Computed values

DFT (r2SCAN) gives La3Th2Ti2N8 (space group No. 139) a formation enthalpy of -1.7 eV atom⁻¹.

DFT (r2SCAN) gives CdMo4S8 (space group P63/mmc) a formation enthalpy of -0.8 eV atom⁻¹.

DFT (r2SCAN) predicts that the (10-14) face of Cs2NaGdHF5 (space group No. 156) has a γ_surf of 0.4 J m-2.

DFT (r2SCAN) predicts that MnCoPtSn (space group No. 131) has a largest atom-resolved magnetic moment of 3.87 Bohr magnetons, a saturation magnetization of 1.05 T, a spin polarization ratio at the Fermi energy (absolute value) of 35 % and a magnetic energy difference ΔE = E_other − EFM (lowest-energy other order) of 98 meV per magnetic atom.

DFT (r2SCAN) gives SiC (space group No. 166) a formation enthalpy of -0.2 eV atom⁻¹. Measurements on SiC (3C, F-43m) find a formation enthalpy of -62.7 kJ/mol (298 K).

DFT (r2SCAN) predicts that KZnF3 (space group P63/mmc) has a total magnetic moment per atom of 0.0 μ_B/atom.

r2SCAN+rVV10 gives BaPaN2 (space group P63/mmc) a density of 9.06 g/cc, a signed distance to the hull of all other phases (positive above) of 15 meV per atom, a cohesive energy Ec of 6.17 eV atom⁻¹ and a N(EF) of 0.60 per eV per atom.

hybrid DFT (HSE06) predicts that cristobalite-type PON (space group No. 24) has a theoretical direct gap Eg^dir of 7.25 eV.

r2SCANh predicts that TlBa24N8F23 (space group No. 8) has a volume of 23 Å³/atom.

DFT (r2SCAN) predicts that Mg15NiSi16As32 (space group No. 3) has a volume of 23 Å³/atom.

r2SCAN+rVV10 predicts that CsTh2As2P (space group No. 156) has a volume of 32 Å³/atom.

DFT (r2SCAN) predicts that Hf4Ti2TlPbB10 (space group P3m1) has a volume of 12 Å³/atom.

DFT (r2SCAN) predicts that the (100) face of Hf2Ta4Rh7Sb6As (space group No. 1) (remark: may be polar) has a γ_surf of 1.6 J m-2.

DFT (r2SCAN) predicts that the (102) face of Zr2GaSi3 (space group No. 51) has a γ_surf of 1.6 J m-2.

DFT (r2SCAN) gives TiNi2Cu (space group I4/mmm) a rigidity modulus of 87 GPa and a Young's modulus of 228 GPa.

band alignment in G0W0 (on r2SCAN's bands) gives the (0001) face of Nb2MoO6(SO4)2 (space group No. 148) an IP (G0W0) of 10.98 eV and a G0W0 electron affinity of 7.72 eV.

r2SCAN+rVV10 gives the (110) face of TlIn7P8 (space group No. 216) a non-dissociative H2S adsorption energy E_ads with the chosen functional of -0.87 eV.

DFT-PBEsol predicts that the (001) surface of Ba3NTe (space group Cmcm) has a γ_surf of 0.3 J m-2.

DFT (r2SCAN) predicts that MgPd (space group No. 123) has a formation enthalpy of -0.7 eV atom⁻¹.

DFT (r2SCAN) predicts that Rh3Ta4O12 (space group No. 71) has a formation enthalpy of -2.2 eV atom⁻¹.

DFT (r2SCAN) gives Ca2As2O7 (space group No. 11) a total magnetic moment per atom of 0.0 μ_B/atom.

DFT (r2SCAN) predicts that the (0001) face of Pd3Ga2Sn4 (space group No. 164) has a γ_surf of 0.5 J m-2.

hybrid DFT (HSE06) gives SnSb2Te4 (space group No. 166) an Eg (HSE06, freestanding monolayer) of 0.91 eV.

DFT (r2SCAN) predicts that MnTi3O6 (space group No. 146) has a volume of 11 Å³/atom.